{"formula": "the gas-phase dissociative ionization e⁻ + SiH3Et → SiH3⁺ + C2H5 + 2 e⁻", "xc": "ωB97M-V//ωB97X-D3(BJ)", "remark": "not checked against measurements", "thermochemical threshold energy at 0 K [eV]": 11.60}